{"formula": "RuO2", "sg": "P4_2/mnm", "case": "bound He–vacancy pair, with the vacancy on the Ru site,", "xc": "r2SCAN", "remark": "not checked against measurements; run without spin, though r2SCAN would give the crystal moments", "log10 of the vacancies per host atom needed to trap half of the He (100 °C)": -21.4, "log10 of the vacancies per host atom needed to trap half of the He (400 °C)": -12.1, "log10 of the vacancies per host atom needed to trap half of the He (800 °C)": -7.7}
{"formula": "Ta", "sg": "Im-3m", "case": "He trapped at a vacancy", "xc": "RPBE on rescaled r2SCAN geometries", "remark": "not checked against measurements", "log10 of the vacancies per host atom needed to trap half of the He (100 °C)": -24.1, "log10 of the vacancies per host atom needed to trap half of the He (400 °C)": -13.3, "log10 of the vacancies per host atom needed to trap half of the He (800 °C)": -8.4}